Relaxed structures from a DFT study of the ligand transfer O* + CCl4 → O-CCl3* + Cl*, which hands Cl to a top W atom (originally bonded to 5 O) on bare monoclinic WO3(001)

They can include metastable forms and reference structures, such as a clean host or a free molecule. Learned potentials proposed many of the starting structures, and made any amorphous part.

A slab (CCl4O96W32), relaxed in r2SCAN+rVV10 with the first 64 atoms held:
133
Lattice="10.4162 0 0 -0.0416 10.4161 0 0 0 32.5" pbc="T T F"
O 4.424 1.112 6
O 9.318 1.441 6.007
O 9.612 6.32 6
O 4.089 6.649 6.007
W 4.149 1.048 7.661
W 9.277 1.123 7.662
O 8.126 4.812 7.746
O 2.88 4.854 7.699
W 4.048 6.331 7.662
W 9.336 6.256 7.661
O 2.897 10.02 7.746
O 8.067 10.062 7.699
O 2.665 2.281 7.782
O 5.561 5.127 7.781
O 7.852 7.489 7.782
O 0.332 10.335 7.781
O 7.856 2.3 8.171
O 0.109 2.528 8.24
O 5.28 2.561 8.194
O 0.368 5.108 8.168
O 2.628 7.508 8.171
O 5.297 7.737 8.24
O 0.051 7.769 8.194
O 5.555 10.316 8.168
W 1.564 3.659 8.407
W 6.673 3.763 8.408
W 6.751 8.867 8.407
W 1.444 8.971 8.408
O 9.296 0.739 9.964
O 3.805 1.02 9.976
O 4.067 5.947 9.964
O 8.992 6.228 9.976
O 1.916 3.687 10.095
O 6.723 4.072 10.104
O 7.103 8.895 10.095
O 1.494 9.28 10.104
W 4.215 0.994 11.665
W 9.344 1.102 11.664
O 0.459 2.131 11.727
O 5.624 2.179 11.666
O 8.207 2.538 11.728
O 0.05 4.708 11.725
W 9.402 6.202 11.665
W 4.115 6.31 11.664
O 5.646 7.339 11.727
O 0.395 7.387 11.666
O 2.979 7.746 11.728
O 5.237 9.916 11.725
O 3.039 2.491 12.233
O 5.211 4.751 12.222
O 2.626 5.152 12.223
O 8.226 7.699 12.233
O -0.018 9.959 12.222
O 7.813 10.36 12.223
W 1.601 3.622 12.293
W 6.707 3.693 12.293
O 7.883 5.107 12.284
W 6.788 8.83 12.293
W 1.478 8.902 12.293
O 2.654 10.315 12.284
O 4.554 1.029 13.857
O 9.432 1.367 13.868
O 9.741 6.237 13.857
O 4.203 6.575 13.868
O 6.746 3.256 13.977
O 1.196 3.594 13.986
O 1.511 8.46 13.976
O 6.388 8.798 13.988
W 9.464 0.918 15.549
W 4.146 0.997 15.549
O 3.061 4.719 15.546
W 4.236 6.125 15.549
O 8.247 9.929 15.548
O 2.716 2.136 15.592
O 8.324 4.68 15.639
O 5.742 5.083 15.62
W 9.343 6.206 15.555
O 7.911 7.342 15.611
O 3.091 9.881 15.61
O 0.512 10.291 15.62
O 7.971 2.085 16.117
O 5.295 2.492 16.11
O 0.485 5.129 16.12
O 2.742 7.293 16.119
O 0.07 7.703 16.121
O 5.667 10.333 16.123
O 0.132 2.442 16.184
W 6.824 3.512 16.18
W 1.534 3.624 16.172
O 5.32 7.648 16.183
W 1.6 8.724 16.181
W 6.721 8.832 16.175
O 9.451 0.525 17.731
O 3.811 0.955 17.716
O 4.218 5.733 17.728
O 9.046 6.172 17.786
O 1.962 3.603 17.859
O 6.863 3.866 17.882
O 7.153 8.805 17.86
O 1.654 9.097 17.879
W 9.514 0.845 19.426
W 4.184 0.96 19.401
W 4.281 6.049 19.424
W 9.379 6.181 19.482
O 0.482 2.056 19.609
O 5.647 2.074 19.605
O 0.424 7.319 19.616
O 5.665 7.254 19.62
O 5.337 9.92 19.566
O 8.324 2.309 19.681
O 0.16 4.714 19.66
O 3.098 7.532 19.668
O 3.101 2.351 20.033
W 1.614 3.571 20.149
O 5.367 4.685 20.063
O 2.805 5.032 20.098
O 8.037 4.963 20.108
O 8.256 7.552 20.094
W 6.778 8.795 20.142
O 0.158 9.915 20.08
O 2.843 10.197 20.136
O 7.999 10.226 20.093
W 6.9 3.478 20.172
W 1.687 8.697 20.176
O 6.858 3.178 21.833
O 1.336 3.476 21.813
O 1.672 8.398 21.836
O 6.406 8.785 21.788
Cl 10.075 5.883 22.442
Cl 9.144 8.487 23.348
Cl 7.345 6.205 23.353
C 8.998 6.754 23.602
Cl 9.537 6.334 25.229

A slab (CCl4O96W32), relaxed in r2SCAN+rVV10 with the first 64 atoms held:
133
Lattice="10.4162 0 0 -0.0416 10.4161 0 0 0 32.5" pbc="T T F"
O 4.424 1.112 6
O 9.318 1.441 6.007
O 9.612 6.32 6
O 4.089 6.649 6.007
W 4.149 1.048 7.661
W 9.277 1.123 7.662
O 8.126 4.812 7.746
O 2.88 4.854 7.699
W 4.048 6.331 7.662
W 9.336 6.256 7.661
O 2.897 10.02 7.746
O 8.067 10.062 7.699
O 2.665 2.281 7.782
O 5.561 5.127 7.781
O 7.852 7.489 7.782
O 0.332 10.335 7.781
O 7.856 2.3 8.171
O 0.109 2.528 8.24
O 5.28 2.561 8.194
O 0.368 5.108 8.168
O 2.628 7.508 8.171
O 5.297 7.737 8.24
O 0.051 7.769 8.194
O 5.555 10.316 8.168
W 1.564 3.659 8.407
W 6.673 3.763 8.408
W 6.751 8.867 8.407
W 1.444 8.971 8.408
O 9.296 0.739 9.964
O 3.805 1.02 9.976
O 4.067 5.947 9.964
O 8.992 6.228 9.976
O 1.916 3.687 10.095
O 6.723 4.072 10.104
O 7.103 8.895 10.095
O 1.494 9.28 10.104
W 4.215 0.994 11.665
W 9.344 1.102 11.664
O 0.459 2.131 11.727
O 5.624 2.179 11.666
O 8.207 2.538 11.728
O 0.05 4.708 11.725
W 9.402 6.202 11.665
W 4.115 6.31 11.664
O 5.646 7.339 11.727
O 0.395 7.387 11.666
O 2.979 7.746 11.728
O 5.237 9.916 11.725
O 3.039 2.491 12.233
O 5.211 4.751 12.222
O 2.626 5.152 12.223
O 8.226 7.699 12.233
O -0.018 9.959 12.222
O 7.813 10.36 12.223
W 1.601 3.622 12.293
W 6.707 3.693 12.293
O 7.883 5.107 12.284
W 6.788 8.83 12.293
W 1.478 8.902 12.293
O 2.654 10.315 12.284
O 4.554 1.029 13.857
O 9.432 1.367 13.868
O 9.741 6.237 13.857
O 4.203 6.575 13.868
O 6.745 3.256 13.977
O 1.196 3.593 13.986
O 1.51 8.46 13.976
O 6.388 8.797 13.987
W 9.463 0.917 15.549
W 4.148 0.994 15.548
O 3.06 4.72 15.546
W 4.234 6.125 15.549
O 8.246 9.929 15.547
O 2.718 2.136 15.594
O 8.324 4.68 15.637
O 5.741 5.083 15.62
W 9.344 6.204 15.555
O 7.912 7.342 15.613
O 3.09 9.881 15.608
O 0.511 10.291 15.62
O 7.971 2.085 16.117
O 5.295 2.491 16.113
O 0.485 5.128 16.12
O 2.743 7.294 16.118
O 0.07 7.702 16.123
O 5.667 10.332 16.122
O 0.132 2.441 16.185
W 6.823 3.512 16.181
W 1.535 3.621 16.173
O 5.321 7.647 16.184
W 1.598 8.723 16.181
W 6.722 8.83 16.175
O 9.449 0.523 17.732
O 3.81 0.951 17.719
O 4.216 5.734 17.729
O 9.046 6.168 17.787
O 1.963 3.602 17.86
O 6.864 3.868 17.882
O 7.153 8.804 17.861
O 1.654 9.098 17.879
W 9.51 0.845 19.426
W 4.186 0.958 19.403
W 4.277 6.05 19.424
W 9.381 6.179 19.482
O 0.48 2.055 19.611
O 5.647 2.075 19.602
O 0.424 7.318 19.615
O 5.664 7.254 19.624
O 5.341 9.919 19.57
O 8.32 2.306 19.675
O 0.163 4.713 19.66
O 3.095 7.529 19.664
O 3.099 2.346 20.036
O 5.368 4.686 20.064
O 2.808 5.026 20.101
O 8.042 4.958 20.112
O 8.255 7.547 20.096
W 6.777 8.792 20.147
O 0.16 9.914 20.082
O 2.847 10.192 20.14
O 8.003 10.22 20.098
W 6.897 3.48 20.172
W 1.612 3.568 20.152
W 1.685 8.7 20.177
O 6.857 3.174 21.832
O 1.334 3.474 21.815
O 1.672 8.397 21.836
O 6.404 8.784 21.792
Cl 10.081 5.884 22.453
Cl 7.348 6.205 23.35
Cl 9.136 8.498 23.315
C 8.997 6.769 23.596
Cl 9.531 6.38 25.232

A slab (CCl4O96W32), relaxed in r2SCAN+rVV10 with the first 64 atoms held:
133
Lattice="10.4162 0 0 -0.0416 10.4161 0 0 0 32.5" pbc="T T F"
O 4.424 1.112 6
O 9.318 1.441 6.007
O 9.612 6.32 6
O 4.089 6.649 6.007
W 4.149 1.048 7.661
W 9.277 1.123 7.662
O 8.126 4.812 7.746
O 2.88 4.854 7.699
W 4.048 6.331 7.662
W 9.336 6.256 7.661
O 2.897 10.02 7.746
O 8.067 10.062 7.699
O 2.665 2.281 7.782
O 5.561 5.127 7.781
O 7.852 7.489 7.782
O 0.332 10.335 7.781
O 7.856 2.3 8.171
O 0.109 2.528 8.24
O 5.28 2.561 8.194
O 0.368 5.108 8.168
O 2.628 7.508 8.171
O 5.297 7.737 8.24
O 0.051 7.769 8.194
O 5.555 10.316 8.168
W 1.564 3.659 8.407
W 6.673 3.763 8.408
W 6.751 8.867 8.407
W 1.444 8.971 8.408
O 9.296 0.739 9.964
O 3.805 1.02 9.976
O 4.067 5.947 9.964
O 8.992 6.228 9.976
O 1.916 3.687 10.095
O 6.723 4.072 10.104
O 7.103 8.895 10.095
O 1.494 9.28 10.104
W 4.215 0.994 11.665
W 9.344 1.102 11.664
O 0.459 2.131 11.727
O 5.624 2.179 11.666
O 8.207 2.538 11.728
O 0.05 4.708 11.725
W 9.402 6.202 11.665
W 4.115 6.31 11.664
O 5.646 7.339 11.727
O 0.395 7.387 11.666
O 2.979 7.746 11.728
O 5.237 9.916 11.725
O 3.039 2.491 12.233
O 5.211 4.751 12.222
O 2.626 5.152 12.223
O 8.226 7.699 12.233
O -0.018 9.959 12.222
O 7.813 10.36 12.223
W 1.601 3.622 12.293
W 6.707 3.693 12.293
O 7.883 5.107 12.284
W 6.788 8.83 12.293
W 1.478 8.902 12.293
O 2.654 10.315 12.284
O 4.554 1.029 13.857
O 9.432 1.367 13.868
O 9.741 6.237 13.857
O 4.203 6.575 13.868
O 6.732 3.259 13.978
O 1.207 3.59 13.989
O 1.505 8.465 13.977
O 6.391 8.797 13.987
W 9.459 0.924 15.55
W 4.154 0.985 15.551
O 2.725 2.133 15.621
O 3.067 4.722 15.569
O 8.319 4.673 15.609
O 5.736 5.091 15.648
W 4.228 6.139 15.555
W 9.341 6.193 15.551
O 7.91 7.339 15.62
O 3.092 9.882 15.614
O 8.254 9.924 15.551
O 0.513 10.296 15.63
O 7.964 2.085 16.1
O 5.294 2.493 16.129
O 0.488 5.128 16.112
O 2.734 7.299 16.101
O 0.063 7.702 16.128
O 5.678 10.338 16.11
O 0.13 2.446 16.178
W 6.817 3.515 16.179
W 1.539 3.619 16.181
O 5.317 7.659 16.179
W 1.585 8.726 16.182
W 6.728 8.83 16.179
O 9.436 0.554 17.724
O 3.847 0.911 17.75
O 9.032 6.123 17.744
O 4.192 5.81 17.763
O 1.942 3.598 17.873
O 6.898 3.869 17.88
O 7.136 8.815 17.87
O 1.657 9.083 17.885
W 9.497 0.854 19.422
W 4.196 0.952 19.439
W 9.385 6.163 19.433
W 4.268 6.073 19.468
O 0.481 2.044 19.645
O 5.66 2.063 19.6
O 0.429 7.282 19.595
O 8.328 2.326 19.68
O 0.147 4.703 19.691
O 5.681 7.257 19.662
O 3.091 7.535 19.732
O 5.331 9.905 19.704
O 5.38 4.665 20.003
O 0.134 9.896 20.035
O 3.1 2.335 20.058
O 2.803 5.006 20.092
O 8.295 7.551 20.053
O 7.995 10.236 20.088
W 6.902 3.493 20.168
W 1.608 3.562 20.181
O 8.054 4.982 20.153
W 1.659 8.71 20.184
W 6.802 8.776 20.184
O 2.822 10.186 20.164
O 6.832 3.19 21.828
O 1.336 3.486 21.845
O 1.552 8.418 21.842
O 6.563 8.716 21.852
Cl 4.864 5.921 22.565
Cl 2.274 5.978 23.854
Cl 3.965 8.336 23.917
C 3.924 6.58 23.96
Cl 4.692 5.992 25.438

A slab (CCl4O96W32), relaxed in r2SCAN+rVV10 with the first 64 atoms held:
133
Lattice="10.4162 0 0 -0.0416 10.4161 0 0 0 32.5" pbc="T T F"
O 4.424 1.112 6
O 9.318 1.441 6.007
O 9.612 6.32 6
O 4.089 6.649 6.007
W 4.149 1.048 7.661
W 9.277 1.123 7.662
O 8.126 4.812 7.746
O 2.88 4.854 7.699
W 4.048 6.331 7.662
W 9.336 6.256 7.661
O 2.897 10.02 7.746
O 8.067 10.062 7.699
O 2.665 2.281 7.782
O 5.561 5.127 7.781
O 7.852 7.489 7.782
O 0.332 10.335 7.781
O 7.856 2.3 8.171
O 0.109 2.528 8.24
O 5.28 2.561 8.194
O 0.368 5.108 8.168
O 2.628 7.508 8.171
O 5.297 7.737 8.24
O 0.051 7.769 8.194
O 5.555 10.316 8.168
W 1.564 3.659 8.407
W 6.673 3.763 8.408
W 6.751 8.867 8.407
W 1.444 8.971 8.408
O 9.296 0.739 9.964
O 3.805 1.02 9.976
O 4.067 5.947 9.964
O 8.992 6.228 9.976
O 1.916 3.687 10.095
O 6.723 4.072 10.104
O 7.103 8.895 10.095
O 1.494 9.28 10.104
W 4.215 0.994 11.665
W 9.344 1.102 11.664
O 0.459 2.131 11.727
O 5.624 2.179 11.666
O 8.207 2.538 11.728
O 0.05 4.708 11.725
W 9.402 6.202 11.665
W 4.115 6.31 11.664
O 5.646 7.339 11.727
O 0.395 7.387 11.666
O 2.979 7.746 11.728
O 5.237 9.916 11.725
O 3.039 2.491 12.233
O 5.211 4.751 12.222
O 2.626 5.152 12.223
O 8.226 7.699 12.233
O -0.018 9.959 12.222
O 7.813 10.36 12.223
W 1.601 3.622 12.293
W 6.707 3.693 12.293
O 7.883 5.107 12.284
W 6.788 8.83 12.293
W 1.478 8.902 12.293
O 2.654 10.315 12.284
O 4.554 1.029 13.857
O 9.432 1.367 13.868
O 9.741 6.237 13.857
O 4.203 6.575 13.868
O 6.736 3.255 13.973
O 1.19 3.579 13.982
O 1.514 8.459 13.972
O 6.397 8.786 14
W 4.141 0.996 15.546
O 3.079 4.685 15.497
O 8.275 9.906 15.531
W 9.463 0.921 15.55
O 2.689 2.096 15.572
O 8.329 4.667 15.632
O 5.743 5.099 15.643
W 4.205 6.106 15.551
W 9.359 6.186 15.582
O 7.915 7.33 15.638
O 3.117 9.861 15.595
O 0.526 10.309 15.604
O 7.95 2.068 16.073
O 5.271 2.5 16.075
O 0.53 5.124 16.098
O 2.739 7.287 16.103
O 0.077 7.714 16.101
W 6.717 8.824 16.095
O 5.706 10.335 16.062
O 0.12 2.451 16.2
W 6.814 3.508 16.158
W 1.544 3.6 16.164
O 5.33 7.667 16.177
W 1.597 8.735 16.158
O 9.422 0.567 17.719
O 3.897 0.921 17.71
O 4.152 5.761 17.717
O 2.063 3.563 17.821
O 9.167 6.11 17.763
O 7.142 8.873 17.847
O 1.647 9.149 17.842
O 6.842 3.791 17.862
W 4.25 0.847 19.405
W 9.551 0.929 19.408
W 4.274 6.137 19.408
O 5.766 7.211 19.409
O 0.601 1.982 19.54
O 0.249 4.546 19.469
W 9.559 5.985 19.503
O 0.535 7.271 19.462
O 3.141 7.596 19.577
O 5.325 9.811 19.564
O 5.706 1.986 19.658
O 8.378 2.313 19.722
O 8.351 7.607 19.814
W 6.976 8.72 19.803
O 8.011 4.936 19.917
O 5.341 4.657 19.987
O 3.212 2.329 20.084
W 1.778 3.513 20.145
O 2.815 5.05 20.106
W 1.606 8.7 20.113
O 0.088 9.883 20.083
O 2.795 10.214 20.075
O 7.955 10.229 20.05
W 6.834 3.515 20.152
O 6.525 8.464 21.65
O 6.86 3.308 21.827
O 1.357 3.439 21.775
O 1.634 8.353 21.761
Cl 9.725 6.15 21.883
Cl 4.623 6.719 22.254
C 5.657 8.251 22.605
Cl 4.522 9.619 22.801
Cl 6.473 7.928 24.136

A slab (CCl4O96W32), relaxed in r2SCAN+rVV10 with the first 64 atoms held:
133
Lattice="10.4162 0 0 -0.0416 10.4161 0 0 0 32.5" pbc="T T F"
O 4.424 1.112 6
O 9.318 1.441 6.007
O 9.612 6.32 6
O 4.089 6.649 6.007
W 4.149 1.048 7.661
W 9.277 1.123 7.662
O 8.126 4.812 7.746
O 2.88 4.854 7.699
W 4.048 6.331 7.662
W 9.336 6.256 7.661
O 2.897 10.02 7.746
O 8.067 10.062 7.699
O 2.665 2.281 7.782
O 5.561 5.127 7.781
O 7.852 7.489 7.782
O 0.332 10.335 7.781
O 7.856 2.3 8.171
O 0.109 2.528 8.24
O 5.28 2.561 8.194
O 0.368 5.108 8.168
O 2.628 7.508 8.171
O 5.297 7.737 8.24
O 0.051 7.769 8.194
O 5.555 10.316 8.168
W 1.564 3.659 8.407
W 6.673 3.763 8.408
W 6.751 8.867 8.407
W 1.444 8.971 8.408
O 9.296 0.739 9.964
O 3.805 1.02 9.976
O 4.067 5.947 9.964
O 8.992 6.228 9.976
O 1.916 3.687 10.095
O 6.723 4.072 10.104
O 7.103 8.895 10.095
O 1.494 9.28 10.104
W 4.215 0.994 11.665
W 9.344 1.102 11.664
O 0.459 2.131 11.727
O 5.624 2.179 11.666
O 8.207 2.538 11.728
O 0.05 4.708 11.725
W 9.402 6.202 11.665
W 4.115 6.31 11.664
O 5.646 7.339 11.727
O 0.395 7.387 11.666
O 2.979 7.746 11.728
O 5.237 9.916 11.725
O 3.039 2.491 12.233
O 5.211 4.751 12.222
O 2.626 5.152 12.223
O 8.226 7.699 12.233
O -0.018 9.959 12.222
O 7.813 10.36 12.223
W 1.601 3.622 12.293
W 6.707 3.693 12.293
O 7.883 5.107 12.284
W 6.788 8.83 12.293
W 1.478 8.902 12.293
O 2.654 10.315 12.284
O 4.554 1.029 13.857
O 9.432 1.367 13.868
O 9.741 6.237 13.857
O 4.203 6.575 13.868
O 6.741 3.253 13.972
O 1.193 3.583 13.983
O 1.52 8.456 13.971
O 6.395 8.795 13.999
W 9.471 0.917 15.549
W 4.143 1.002 15.55
O 3.082 4.686 15.504
W 4.215 6.105 15.546
O 8.27 9.908 15.537
O 2.692 2.098 15.566
O 8.332 4.666 15.638
O 5.747 5.096 15.625
W 9.357 6.192 15.581
O 7.912 7.328 15.617
O 3.121 9.862 15.608
O 0.528 10.303 15.592
O 7.955 2.072 16.086
O 5.277 2.498 16.074
O 0.528 5.124 16.109
O 2.74 7.281 16.11
O 0.077 7.714 16.098
W 6.718 8.822 16.098
O 5.705 10.331 16.091
O 0.126 2.449 16.193
W 6.821 3.508 16.161
W 1.546 3.605 16.166
O 5.326 7.666 16.162
W 1.604 8.728 16.158
O 9.445 0.571 17.694
O 3.875 0.954 17.732
O 4.195 5.765 17.712
O 2.072 3.56 17.82
O 9.149 6.125 17.77
O 7.151 8.8 17.845
O 1.641 9.142 17.842
O 6.82 3.816 17.863
W 4.258 0.832 19.421
W 9.544 0.948 19.381
W 4.252 6.124 19.405
O 0.608 1.992 19.526
O 0.255 4.554 19.454
W 9.551 5.975 19.508
O 0.51 7.285 19.455
O 5.334 9.795 19.455
O 5.709 1.998 19.632
O 5.734 7.206 19.563
O 3.12 7.562 19.61
O 8.382 2.335 19.682
W 6.973 8.729 19.812
O 8.005 4.936 19.923
O 8.328 7.597 19.878
O 7.956 10.251 19.963
O 3.209 2.315 20.118
W 1.777 3.492 20.147
O 5.33 4.675 20.058
O 2.82 5.038 20.108
W 1.572 8.709 20.113
O 0.08 9.907 20.076
O 2.798 10.183 20.058
W 6.818 3.516 20.153
O 6.555 8.731 21.675
O 6.881 3.263 21.82
O 1.337 3.438 21.772
O 1.567 8.371 21.763
Cl 9.759 6.116 21.885
Cl 4.997 0.271 22.427
C 5.715 9.009 22.647
Cl 4.394 7.8 22.709
Cl 6.557 9.045 24.2

A slab (CCl4O96W32), relaxed in r2SCAN+rVV10 with the first 64 atoms held:
133
Lattice="10.4162 0 0 -0.0416 10.4161 0 0 0 32.5" pbc="T T F"
O 4.424 1.112 6
O 9.318 1.441 6.007
O 9.612 6.32 6
O 4.089 6.649 6.007
W 4.149 1.048 7.661
W 9.277 1.123 7.662
O 8.126 4.812 7.746
O 2.88 4.854 7.699
W 4.048 6.331 7.662
W 9.336 6.256 7.661
O 2.897 10.02 7.746
O 8.067 10.062 7.699
O 2.665 2.281 7.782
O 5.561 5.127 7.781
O 7.852 7.489 7.782
O 0.332 10.335 7.781
O 7.856 2.3 8.171
O 0.109 2.528 8.24
O 5.28 2.561 8.194
O 0.368 5.108 8.168
O 2.628 7.508 8.171
O 5.297 7.737 8.24
O 0.051 7.769 8.194
O 5.555 10.316 8.168
W 1.564 3.659 8.407
W 6.673 3.763 8.408
W 6.751 8.867 8.407
W 1.444 8.971 8.408
O 9.296 0.739 9.964
O 3.805 1.02 9.976
O 4.067 5.947 9.964
O 8.992 6.228 9.976
O 1.916 3.687 10.095
O 6.723 4.072 10.104
O 7.103 8.895 10.095
O 1.494 9.28 10.104
W 4.215 0.994 11.665
W 9.344 1.102 11.664
O 0.459 2.131 11.727
O 5.624 2.179 11.666
O 8.207 2.538 11.728
O 0.05 4.708 11.725
W 9.402 6.202 11.665
W 4.115 6.31 11.664
O 5.646 7.339 11.727
O 0.395 7.387 11.666
O 2.979 7.746 11.728
O 5.237 9.916 11.725
O 3.039 2.491 12.233
O 5.211 4.751 12.222
O 2.626 5.152 12.223
O 8.226 7.699 12.233
O -0.018 9.959 12.222
O 7.813 10.36 12.223
W 1.601 3.622 12.293
W 6.707 3.693 12.293
O 7.883 5.107 12.284
W 6.788 8.83 12.293
W 1.478 8.902 12.293
O 2.654 10.315 12.284
O 4.554 1.029 13.857
O 9.432 1.367 13.868
O 9.741 6.237 13.857
O 4.203 6.575 13.868
O 6.746 3.253 13.972
O 1.187 3.587 13.982
O 1.521 8.459 13.972
O 6.391 8.799 13.999
W 9.471 0.916 15.549
O 3.077 4.687 15.503
W 4.216 6.103 15.545
O 8.268 9.907 15.54
W 4.14 1.012 15.551
O 2.689 2.105 15.553
O 8.336 4.669 15.644
O 5.746 5.095 15.623
W 9.357 6.202 15.581
O 7.907 7.326 15.606
O 3.12 9.868 15.618
O 0.527 10.303 15.598
O 7.957 2.069 16.087
O 5.282 2.502 16.069
O 0.523 5.126 16.115
O 2.737 7.28 16.107
O 0.075 7.718 16.092
W 6.712 8.823 16.095
O 5.701 10.331 16.101
O 0.123 2.448 16.194
W 6.83 3.511 16.157
W 1.54 3.609 16.164
O 5.32 7.666 16.155
W 1.609 8.73 16.162
O 9.445 0.56 17.706
O 3.86 0.993 17.718
O 4.189 5.766 17.704
O 2.064 3.561 17.819
O 9.146 6.151 17.786
O 7.154 8.772 17.838
O 1.64 9.127 17.85
O 6.838 3.823 17.858
W 4.272 0.858 19.402
W 9.548 0.92 19.396
W 4.241 6.086 19.404
O 5.312 9.8 19.379
O 0.6 1.989 19.519
O 0.242 4.566 19.458
W 9.559 6.006 19.52
O 0.506 7.303 19.492
O 5.72 2.011 19.584
O 5.706 7.2 19.611
O 3.126 7.561 19.641
O 8.387 2.318 19.724
W 6.933 8.721 19.804
O 8.004 4.941 19.934
O 8.29 7.591 19.91
O 7.928 10.231 19.933
O 5.322 4.66 20.023
O 2.788 10.209 20.033
O 3.206 2.333 20.109
W 1.756 3.484 20.141
W 6.849 3.515 20.145
O 2.798 5.042 20.1
W 1.619 8.718 20.135
O 0.077 9.9 20.1
O 6.433 8.844 21.661
O 6.855 3.279 21.816
O 1.321 3.426 21.768
O 1.646 8.407 21.79
Cl 9.751 6.118 21.903
Cl 4.873 0.458 22.282
C 6.241 9.683 22.656
Cl 7.715 0.265 23.006
Cl 5.749 8.808 24.109

A slab (CCl4O96W32), relaxed in r2SCAN+rVV10 with the first 64 atoms held:
133
Lattice="10.4162 0 0 -0.0416 10.4161 0 0 0 32.5" pbc="T T F"
O 4.424 1.112 6
O 9.318 1.441 6.007
O 9.612 6.32 6
O 4.089 6.649 6.007
W 4.149 1.048 7.661
W 9.277 1.123 7.662
O 8.126 4.812 7.746
O 2.88 4.854 7.699
W 4.048 6.331 7.662
W 9.336 6.256 7.661
O 2.897 10.02 7.746
O 8.067 10.062 7.699
O 2.665 2.281 7.782
O 5.561 5.127 7.781
O 7.852 7.489 7.782
O 0.332 10.335 7.781
O 7.856 2.3 8.171
O 0.109 2.528 8.24
O 5.28 2.561 8.194
O 0.368 5.108 8.168
O 2.628 7.508 8.171
O 5.297 7.737 8.24
O 0.051 7.769 8.194
O 5.555 10.316 8.168
W 1.564 3.659 8.407
W 6.673 3.763 8.408
W 6.751 8.867 8.407
W 1.444 8.971 8.408
O 9.296 0.739 9.964
O 3.805 1.02 9.976
O 4.067 5.947 9.964
O 8.992 6.228 9.976
O 1.916 3.687 10.095
O 6.723 4.072 10.104
O 7.103 8.895 10.095
O 1.494 9.28 10.104
W 4.215 0.994 11.665
W 9.344 1.102 11.664
O 0.459 2.131 11.727
O 5.624 2.179 11.666
O 8.207 2.538 11.728
O 0.05 4.708 11.725
W 9.402 6.202 11.665
W 4.115 6.31 11.664
O 5.646 7.339 11.727
O 0.395 7.387 11.666
O 2.979 7.746 11.728
O 5.237 9.916 11.725
O 3.039 2.491 12.233
O 5.211 4.751 12.222
O 2.626 5.152 12.223
O 8.226 7.699 12.233
O -0.018 9.959 12.222
O 7.813 10.36 12.223
W 1.601 3.622 12.293
W 6.707 3.693 12.293
O 7.883 5.107 12.284
W 6.788 8.83 12.293
W 1.478 8.902 12.293
O 2.654 10.315 12.284
O 4.554 1.029 13.857
O 9.432 1.367 13.868
O 9.741 6.237 13.857
O 4.203 6.575 13.868
O 6.737 3.254 13.973
O 1.196 3.578 13.984
O 1.514 8.457 13.972
O 6.406 8.789 14
W 9.467 0.919 15.55
W 4.149 0.988 15.547
O 3.084 4.687 15.506
W 4.213 6.11 15.547
O 2.698 2.094 15.581
O 8.33 4.669 15.63
O 5.747 5.098 15.633
W 9.361 6.185 15.582
O 7.918 7.333 15.648
O 3.121 9.856 15.59
O 8.273 9.907 15.555
O 0.527 10.305 15.603
O 7.956 2.074 16.078
O 5.276 2.497 16.081
O 0.529 5.121 16.099
O 2.739 7.281 16.105
O 0.08 7.713 16.107
W 6.721 8.819 16.129
O 5.709 10.335 16.073
O 0.127 2.447 16.199
W 6.814 3.507 16.157
W 1.55 3.599 16.163
O 5.324 7.668 16.163
W 1.601 8.731 16.159
O 9.427 0.568 17.708
O 3.893 0.903 17.716
O 4.192 5.781 17.713
O 2.068 3.57 17.821
O 9.161 6.112 17.764
O 1.666 9.148 17.844
O 6.836 3.807 17.862
O 7.093 8.83 17.882
W 4.247 0.853 19.411
W 9.551 0.938 19.394
W 4.263 6.116 19.409
O 0.519 7.294 19.444
O 0.601 1.995 19.523
O 0.25 4.559 19.457
W 9.556 5.998 19.502
O 5.702 1.998 19.644
O 5.722 7.216 19.593
O 3.124 7.569 19.625
O 5.328 9.826 19.607
O 8.377 2.325 19.703
O 8.328 7.599 19.837
O 8.008 4.943 19.925
W 6.97 8.735 19.893
O 5.329 4.657 20.009
O 7.964 10.245 20.032
O 3.205 2.329 20.083
W 1.766 3.512 20.14
W 6.839 3.518 20.145
O 2.817 5.049 20.117
W 1.6 8.707 20.113
O 0.091 9.899 20.064
O 2.805 10.208 20.1
O 6.634 8.613 21.737
O 6.869 3.298 21.82
O 1.336 3.434 21.766
O 1.574 8.373 21.765
Cl 9.786 6.135 21.874
Cl 4.278 8.336 22.732
Cl 6.299 6.261 22.769
C 6.042 8.027 22.792
Cl 6.725 8.713 24.278
